Relaxed structures from a DFT study of a free-standing (011) film of 8 cation layers cut from polar orthorhombic (Pca21) Hf0.5Zr0.5O2; polar axis c, Hf and Zr in alternate planes, 1×2 cell, with 1 × (O²⁻ added on the positive face and O²⁻ taken off on the negative face) per 75 Å² cell

They can include metastable forms, forms that only their symmetry keeps from distorting, and reference structures, such as a clean host or a free molecule. Many lattices were held, and may come from another functional. Learned potentials proposed many of the starting structures, and made any amorphous part.

A film (16 Hf, 64 O and 16 Zr atoms), relaxed in r2SCAN+rVV10:
96
Lattice="5.2481 0 0 0.0364 14.2837 0 0 0 27.9" pbc="T T F"
O 0.09 5.418 6.989
O 4.061 1.67 7.469
O 4.001 8.76 7.579
O 1.296 8.853 7.672
O 1.328 1.999 7.853
Zr 5.084 3.548 7.912
Hf 0.039 7.187 7.872
O 0.884 12.55 7.936
Hf 0.19 0.301 8.012
Zr 5.267 10.508 8.147
O 3.568 11.549 8.051
O 3.16 3.922 8.505
Hf 2.73 8.734 9.23
O 3.881 6.851 9.299
O 3.976 14.094 9.262
Hf 2.837 1.795 9.374
Zr 2.493 12.51 9.428
O 0.517 4.549 9.486
O 1.282 7.126 9.521
O 1.374 0.182 9.649
O 1.603 10.502 9.741
Zr 2.431 5.228 9.838
O 4.755 2.266 9.934
O 4.436 9.794 9.867
O 2.16 3.094 10.812
O 3.88 12.199 11.051
Zr 5.073 14.221 11.247
O 3.882 5.164 11.288
Zr 5.021 7.024 11.283
O 1.272 12.524 11.325
Hf 0.209 3.538 11.411
O 3.188 8.126 11.398
O 3.188 0.74 11.504
Hf 0.162 10.72 11.456
O 1.297 5.543 11.645
O 0.677 8.705 11.964
O 0.547 1.485 12.256
O 4.006 10.464 12.941
Hf 2.799 12.366 12.929
O 4.025 3.393 12.981
Zr 2.463 1.804 13.059
Hf 2.791 5.226 13.136
Zr 2.465 8.837 13.169
O 1.41 10.771 13.184
O 4.626 13.369 13.204
O 1.355 3.679 13.295
O 4.493 6.54 13.302
O 1.983 13.991 13.757
O 1.919 6.925 13.903
O 3.871 1.536 14.668
O 3.822 8.752 14.831
Hf 0.218 14.267 14.816
Zr 5.105 3.396 14.852
Zr 5.041 10.594 14.854
O 1.265 1.812 14.981
O 3.24 11.732 14.965
O 3.285 4.551 15.077
Hf 0.135 7.156 15.051
O 1.184 9.03 15.084
O 0.672 12.281 15.549
O 0.623 5.149 15.558
O 4.015 14.001 16.377
Hf 2.784 1.659 16.504
O 3.971 6.932 16.587
Hf 2.74 8.807 16.642
Zr 2.396 5.317 16.726
Zr 2.452 12.382 16.667
O 1.383 0.031 16.753
O 1.381 7.207 16.847
O 4.571 2.688 16.866
O 4.422 10.173 16.891
O 1.856 3.258 17.316
O 1.844 10.525 17.435
Zr 5.093 14.173 18.126
O 3.813 4.982 18.249
O 3.298 1.004 18.466
Zr 5.009 6.892 18.549
O 3.797 12.45 18.475
O 1.216 5.326 18.601
O 3.284 8.264 18.584
Hf 0.119 3.468 18.686
Hf 5.246 10.677 18.725
O 1.073 12.585 18.734
O 0.602 8.719 19.061
O 0.659 1.404 19.162
Zr 2.488 1.676 20.133
O 3.906 3.195 20.143
Hf 2.735 5.134 20.062
Hf 2.567 12.198 20.094
Zr 2.286 8.794 20.193
O 3.777 10.502 20.186
O 4.448 6.22 20.285
O 1.449 3.491 20.382
O 1.274 10.708 20.496
O 2.015 6.952 20.81
O 2.693 14.026 20.911
